{"compound": "B1 MgO", "system": "(Ga_Mg + H_i) complex, charge +1, spin 1/2, about C4v symmetry, nucleus: Mg with 6 O at 2.08 to 2.12 Å, 4.46 Å from the atom with the most spin, mean of 4 alike", "method": "PBEsol on HSE06 geometries", "remark": "this charge is never the stable one; the isotropic part lacks core polarization", "isotropic part of the ²⁵Mg hyperfine tensor [MHz]": -4.67, "axial component b of the ²⁵Mg hyperfine tensor (A∥ = A_iso + 2b) [MHz]": -0.28}